DFT results

## Cs3Cl2Br in P-6m2, +0.8% uniaxial strain parallel to [0001]
LDA results
theoretical minimum direct band gap: 4.396 eV

## AlCr in Fd-3m, (110) biaxial strain, ε = +1.5%
LDA results
theoretical minimum direct band gap: 0.560 eV